Computed values

When a Ga atom (neighbours O at 1.80, 1.83, 1.89 and 1.91 Å; nearest metal Zn at 3.04 Å; 2.96 Å from the defect) at interstitial H (charge 0; as H on metal; nearest metals In at 1.8 Å, Ga at 3.0 Å, Ga at 3.6 Å, Zn at 3.6 Å and Zn at 4.3 Å) in amorphous InGaZnO4 with a low mass density of 4.75 g cm⁻³ is calculated with HSE06 on r²SCAN geometries (remark: a learned potential made the glass; the structure isn't a minimum in HSE06; this method's Ga and In couplings were 30 to 70% too small in two measured radicals; the isotropic part lacks core polarization; this form is never the stable one in HSE06), the isotropic ⁶⁹Ga hyperfine coupling is -34.5 MHz, the principal ⁶⁹Ga hyperfine value (smallest in size) is -32.8 MHz, the principal ⁶⁹Ga hyperfine value (middle in size) is -35.1 MHz and the principal ⁶⁹Ga hyperfine value (largest in size) is -35.7 MHz. When a Ga atom (neighbours O at 1.87, 1.87, 1.88 and 1.91 Å; nearest metal Ga at 2.91 Å; 5.19 Å from the defect) at interstitial H (charge 0; as a hydroxyl; nearest metals Ga at 2.2 Å, Ga at 2.6 Å, Ga at 2.7 Å, Ga at 2.7 Å and Ga at 2.7 Å) in amorphous Ga2O3 is calculated with LAK on r²SCAN geometries (remark: not checked against measurements; a learned potential made the glass; the isotropic part lacks core polarization; this form is never the stable one in HSE06), the isotropic ⁶⁹Ga hyperfine coupling is 43.5 MHz, the principal ⁶⁹Ga hyperfine value (smallest in size) is 41.7 MHz, the principal ⁶⁹Ga hyperfine value (middle in size) is 42.2 MHz and the principal ⁶⁹Ga hyperfine value (largest in size) is 46.6 MHz.